DFT results

1. Tl2MoF5 (C2/c, monoclinic): r2SCAN+U max. atomic moment 1.73 Bohr magnetons, saturation magnetization 0.00 T, lowest energy among non-FM spin configurations, referenced to FM -4 meV per magnetic atom
2. MgCd3Se4 (P-43m), temperature: 300: r2SCAN+rVV10 c-axis lattice thermal conductivity at 300 K from the Boltzmann transport equation with r2SCAN 4.76 W m-1 K-1